{"formula": "HfSnWSe6", "sg": "P2", "xc": "r2SCAN+rVV10", "density [g/cm^3]": 6.61, "energy relative to competing phases [meV atom⁻¹]": 63, "atomization energy per atom [eV per atom]": 4.67, "electronic DOS g(E_F) [per eV per atom]": 0.07}
{"formula": "FeAl2", "sg": "No. 123", "xc": "DFT-r2SCAN", "density [g/cm^3]": 3.93, "atomization energy per atom [eV per atom]": 4.17, "electronic DOS g(E_F) [per eV per atom]": 0.042}
{"formula": "Y2Pt2Te5", "sg": "No. 12", "xc": "r2SCAN+rVV10", "density [g/cm^3]": 7.77, "energy relative to competing phases [meV atom⁻¹]": 139, "atomization energy per atom [eV per atom]": 4.69, "electronic DOS g(E_F) [per eV per atom]": 0.31}
{"formula": "orthorhombic SrRuO3", "xc": "DFT-r2SCAN", "density [g/cm^3]": 6.48, "energy relative to competing phases [meV atom⁻¹]": -19, "atomization energy per atom [eV per atom]": 5.37, "electronic DOS g(E_F) [per eV per atom]": 0.24, "observed": "density = 6.484 g/cm³ (orthorhombic)"}
{"formula": "AuCrSnTe5", "sg": "No. 11", "xc": "r2SCAN+rVV10", "density [g/cm^3]": 7.03, "energy relative to competing phases [meV atom⁻¹]": 41, "atomization energy per atom [eV per atom]": 3.16, "electronic DOS g(E_F) [per eV per atom]": 0.19}
{"formula": "FeNi2Bi", "sg": "No. 53", "xc": "r2SCAN+rVV10", "density [g/cm^3]": 9.14, "energy relative to competing phases [meV atom⁻¹]": 35, "atomization energy per atom [eV per atom]": 4.38, "electronic DOS g(E_F) [per eV per atom]": 0.43}
{"formula": "GeW2O7", "sg": "No. 4", "xc": "r2SCAN+U+rVV10", "density [g/cm^3]": 8.32, "energy relative to competing phases [meV atom⁻¹]": 49}
{"formula": "Ac4Ni4PtHf4Sn3Sb2F10", "sg": "P3m1", "xc": "DFT-HSE06", "density [g/cm^3]": 9.48}
{"formula": "CoThCl6", "sg": "No. 132", "xc": "r2SCAN+U+rVV10", "density [g/cm^3]": 3.28, "energy relative to competing phases [meV atom⁻¹]": 156}
{"formula": "zinc-blende VN", "xc": "DFT-r2SCAN", "density [g/cm^3]": 4.89, "energy relative to competing phases [meV atom⁻¹]": 292, "atomization energy per atom [eV per atom]": 5.79, "electronic DOS g(E_F) [per eV per atom]": 0.97, "observed": "VN (Fm-3m): density = 6.13 g/cm³ (298 K); VN (cubic, Fm-3m): cohesive energy = 6.24 eV per atom (atomization enthalpy at 298 K, thermochemical cycle)"}
{"formula": "Gd3O4", "sg": "No. 162", "xc": "DFT-r2SCAN", "density [g/cm^3]": 8.17, "energy relative to competing phases [meV atom⁻¹]": 54, "atomization energy per atom [eV per atom]": 6.84}
{"formula": "BiPd2ZrS6", "sg": "P-3m1", "xc": "r2SCAN+rVV10", "density [g/cm^3]": 5.45, "energy relative to competing phases [meV atom⁻¹]": 192, "atomization energy per atom [eV per atom]": 4.25, "electronic DOS g(E_F) [per eV per atom]": 0.55}
{"formula": "Ta4SnAs5", "sg": "No. 25", "xc": "r2SCAN+rVV10", "density [g/cm^3]": 10.96, "energy relative to competing phases [meV atom⁻¹]": 166, "atomization energy per atom [eV per atom]": 5.61, "electronic DOS g(E_F) [per eV per atom]": 0.34}
{"formula": "CoSbF6", "sg": "No. 147", "xc": "r2SCAN+U+rVV10", "density [g/cm^3]": 4.35, "energy relative to competing phases [meV atom⁻¹]": 54}
{"formula": "Mn2(CN2)S2", "sg": "No. 12", "xc": "r2SCAN+rVV10", "density [g/cm^3]": 3.38, "energy relative to competing phases [meV atom⁻¹]": 177, "atomization energy per atom [eV per atom]": 4.81}
{"formula": "Al2TaO5", "sg": "P-1", "xc": "DFT-r2SCAN", "density [g/cm^3]": 6.04, "energy relative to competing phases [meV atom⁻¹]": 69, "atomization energy per atom [eV per atom]": 6.77}